Simulation summary

According to r2SCAN+rVV10, SiMe3F adsorbed on bare monoclinic HfO2(-111) (adsorbed as the whole molecule, 0.76 per square nanometre) (remark: at best metastable, as a reacted form is lower in r2SCAN+rVV10) has a closest bonding distance of adsorbate F to surface Hf of 2.29 angstrom, a largest Δr(Si–F) upon adsorption of 0.057 angstrom and a largest Δr(Si–C) upon adsorption of -0.012 angstrom.